First-principles data

Crystal, Case, Method, Remark, Nuclear quadrupole coupling constant C_Q of ⁶⁷Zn [MHz], η (EFG)
amorphous InGaZnO4 of low density (4.75 g/cm³), "Zn atom (neighbours O at 1.82, 1.89 and 2.06 Å; nearest metal Ga at 2.97 Å; 1.95 Å from the defect) at an O vacancy (charge +2; the missing O was bonded to 1 In, 1 Ga and 2 Zn; nearest metals Zn at 2.0 Å, Ga at 2.1 Å, Zn at 2.1 Å, In at 2.9 Å and Zn at 3.1 Å)", r2SCAN, "such values missed their lab check; a learned potential made the glass; the sign means little, as η is near 1", 46.6, 0.94